| Crystal | Space group | System | Functional | Lattice parameter a [angstrom] | ρ [g cm⁻³] | Mean NN distance [angstrom] | Longest Ni bond length in the first coordination shell [angstrom] | Relative change in volume ΔV/V0 [%] |
|---|---|---|---|---|---|---|---|---|
| Fe4CoNi15 | P4/mmm | at 12 GPa | r2SCAN | 3.448 | 9.398 | 2.438 | 2.444 | -5.011 |